DFT results

HfGe2 (Cmcm), +4.5% shear strain between [010] and [001] by DFT-PBEsol → DOS near E_F (about ±0.2 eV) 0.256 states/eV per atom, strain energy per atom 8.188 meV atom⁻¹, τ 3.476 GPa
gamma-TiAl (P4/mmm) by DFT (LDA) → DOS near E_F (about ±0.2 eV) 0.870 states/eV per atom, average band velocity magnitude at E_F 3.833 10⁵ m/s, Voigt–Reuss–Hill shear modulus 71.47 GPa, E_VRH 180.8 GPa, elastic constant C11 210.5 GPa, elastic constant C12 76.81 GPa; vs experiment: TiAl (γ, P4/mmm): shear modulus = 70.1 GPa, Young's modulus = 175 GPa